Calculated properties

1. Zn<sub>3</sub>BeSe<sub>4</sub> (P-43m), Nd substitutional on Zn: HSE06 hybrid DFT (remark: 4f levels left out) transition level (+1/-1) above E<sub>v</sub> 2.83 eV, transition level (+1/-1) below E<sub>c</sub> 0.16 eV
2. α-Ca<sub>3</sub>N<sub>2</sub>: r2SCAN meta-GGA calculated band-gap energy 1.5 eV [experiment: band gap = 1.55 eV (α, anti-bixbyite)]
3. Ca<sub>9</sub>In<sub>3</sub>O<sub>2</sub> (C2/m), neutral In vacancy, 4i, frac. coords. 0.16 0 0.66, μ_In at the In-rich limit: r2SCAN meta-GGA unrelaxed defect formation energy 2.48 eV, Δμ<sub>tot</sub> -0.1 Bohr magnetons
4. Zn<sub>2</sub>TeSe (I-42d), interstitial H atom: r2SCAN+rVV10 with HSE06 band edges transition level (+1/-1) above E<sub>v</sub> 1.15 eV, transition level (+1/-1) below E<sub>c</sub> 1.14 eV
5. CuAlS<sub>2</sub>(001) surface (P-4m2), terminated by half a layer of Cu over S: r2SCAN meta-GGA change in distance of the outermost Cu atoms from the slab midplane on relaxation -1.01 Å
6. B2 ScAg (Pm-3m), (100) surface, ending in Ag over Sc: r2SCAN meta-GGA workfunction 4.1 eV
7. BaNb4O11 (P6322), (10-12) surface, ending in O over O and 2 Nb: r2SCAN meta-GGA calculated surface gap 2.92 eV
8. La3ONS2 (C2/m), S vacancy, site 4i at 0.37 0 0.52: r2SCAN with HSE06 band edges (remark: further charges may be stable) double donor level (+2/+1) above E<sub>v</sub> 1.73 eV, double donor level (+2/+1) below E<sub>c</sub> 1.20 eV, donor level (+1/0) above E<sub>v</sub> 2.69 eV, donor level (+1/0) below E<sub>c</sub> 0.24 eV
9. SrMg<sub>3</sub>TiN<sub>4</sub> (I4<sub>1</sub>/a), Li substitutional on Sr: r2SCAN with HSE06 band edges (remark: further charges may be stable) number of singly occupied orbitals in the 0 charge state 1, number of singly occupied orbitals in the -1 charge state 0.00
10. Ba3(AsO4)2 (R-3m), F on O's site, site 6c at 0 0 0.33: HSE06 hybrid DFT transition level (+1/-1) above E<sub>v</sub> 3.67 eV, transition level (+1/-1) below E<sub>c</sub> 2.61 eV
11. θ-Al<sub>2</sub>O<sub>3</sub>, complex formed by an interstitial H atom and an interstitial H atom: PBE0 transition level (+2/0) above E<sub>v</sub> 3.85 eV, transition level (0/-2) above E<sub>v</sub> 5.46 eV
12. K<sub>2</sub>HfH<sub>6</sub> (P-62m), Hf vacancy: r2SCAN with HSE06 band edges zero-phonon line energy E<sub>ZPL</sub> for capture of a hole by the defect with charge +1 2.63 eV, E<sub>rel</sub> (h⁺ capture at q = +1) 1.76 eV
13. alpha-Zn<sub>2</sub>V<sub>2</sub>O<sub>7</sub> (C2/c), Li substitutional on Zn, in the growth environment that most promotes this defect: r2SCAN with HSE06 band edges (remark: further charges may be stable) formation energy at the VBM for charge state +1 1.29 eV, formation energy at the VBM for charge state -1 2.71 eV
14. Cr3CAs (Cmcm), (001) surface, ending in CrAs over Cr: r2SCAN meta-GGA workfunction 4.3 eV
15. Ca<sub>2</sub>B<sub>2</sub>O<sub>5</sub>(001) surface (P2<sub>1</sub>/c), terminated by O over Ca: r2SCAN meta-GGA E<sub>surf</sub> 1.1 J m-2
16. MgZnO<sub>2</sub>(10-17) surface (R-3m), terminated by half a layer of Zn over O: r2SCAN meta-GGA E<sub>surf</sub> 1.4 J m-2
17. Ca5Mg4Rh4 (I4/m), (110) surface, ending in half a plane of Ca over Ca and Rh: r2SCAN meta-GGA E<sub>surf</sub> 0.8 J m-2
18. Sr<sub>2</sub>Pd(101) surface (Pnma), terminated by Sr over Pd and, on the other side, terminated by Sr over SrPd: r2SCAN meta-GGA γ<sub>avg</sub> 0.40 J m-2, tensile surface stress averaged over both faces and all in-plane directions 1.0 N/m
19. pyrochlore Lu<sub>2</sub>Ti<sub>2</sub>O<sub>7</sub>(110) surface, terminated by half a layer of LuTi over 2 O, from the bulk band edges: HSE06 hybrid DFT conduction band minimum below the vacuum level 2.8 eV
20. CaAgGe2O6 (C2/c), (110) surface, ending in O over Ca, from the bulk band edges: r2SCAN meta-GGA ionization potential (IP) 6.2 eV
21. BaTa<sub>2</sub>O<sub>6</sub> (P-31m), La substitutional on Ba: r2SCAN with HSE06 band edges zero-phonon line energy E<sub>ZPL</sub> for capture of a hole by the defect with charge 0 4.55 eV, E<sub>rel</sub> (h⁺ capture at q = 0) 1.42 eV, ⟨ħω⟩ (h⁺ capture, initial q = 0) 55 meV, classical hole capture barrier (q = 0) 1.73 eV, emission peak energy for radiative hole capture in charge state 0 3.13 eV, emission linewidth at 300 K for hole capture by the 0 charge state 0.74 eV
22. antifluorite potassium hexachloroplatinate, Pt(i) center: HSE06 hybrid DFT acceptor level (0/-1) above E<sub>v</sub> 2.58 eV, acceptor level (0/-1) below E<sub>c</sub> 0.48 eV, double acceptor level (-1/-2) above E<sub>v</sub> 2.85 eV, double acceptor level (-1/-2) below E<sub>c</sub> 0.22 eV
23. MgZrNi<sub>2</sub>Bi<sub>2</sub>(101) surface (I-42d), terminated by half a layer of Ni over MgBi, from the bulk band edges: HSE06 hybrid DFT conduction band minimum below the vacuum level 3.6 eV
24. pseudowollastonite (CaSiO3) (C2/c), O vacancy, site 8f at 0.15 0.15 0.19: DD-RSH-CAM (remark: further charges may be stable) donor level (+1/0) above E<sub>v</sub> 4.80 eV, donor level (+1/0) below E<sub>c</sub> 4.13 eV